Sn3Te (P4/mmm), Pb substituting for Sn (next to 4 Sn and 2 Te), 1 in 24
functional: DFT-PBEsol
ΔE_sub: 0.12 eV

AgDyTe2(100) surface (P-421m), 3.5 Å film
functional: PBEsol+SOC
surface formation energy: 0.54 J/m2

ordered RuGe0.5Sn0.5(110) surface (P4/mmm), 8.7 Å film
functional: DFT-PBEsol
mean density of states in a window of roughly ±0.2 eV centred on EF: 0.637 states/eV per atom

CoZrHfSi2(010) surface (C2/m), 5.8 Å film
functional: r2SCAN+rVV10
work function Φ: 4.24 eV

AlAg4Mg3 (R-3m), Zn-on-Al substitution, 1 in 4
functional: HISS
mean density of states in a window of roughly ±0.4 eV centred on EF: 0.230 states/eV per atom

CrW(001) surface (P4/nmm), 6.0 Å film
functional: hybrid DFT (HSE06)
work function Φ: 4.53 eV

Ni4PdCo (P4mm)
functional: DFT (r2SCAN)
average volume per atom: 11.4 Å³ per atom

SnNi2As(001) surface (Pmmn), 19.5 Å film
functional: DFT (LDA)
mean density of states in a window of roughly ±0.2 eV centred on EF: 0.594 states/eV per atom

CrLiCs2Br6(10-10) surface (P-3m1), 12.9 Å film
functional: DFT (r2SCAN)
IP: 5.83 eV

ZnRu2Cr (P4/mmm)
functional: DFT-PBEsol
mean density of states in a window of roughly ±0.4 eV centred on EF: 0.882 states/eV per atom
G_VRH: 85.87 GPa
Young's modulus (Voigt–Reuss–Hill average): 230.8 GPa
elastic tensor component C11: 313.0 GPa
elastic tensor component C12: 219.6 GPa
elastic tensor component C13: 217.6 GPa

ZnAu3Y4 (Pmm2), neutral native Zn interstitial, 32-atom cell
functional: r2SCAN+SOC
mean density of states in a window of roughly ±0.4 eV centred on EF: 0.687 states/eV per atom

MnI4 (P-1)
functional: r2SCAN+rVV10
remark: doubtful: the moment doesn't fit the electron count, so bands are partly filled on this k-mesh
maximum atom-resolved spin moment: 3.669 Bohr magnetons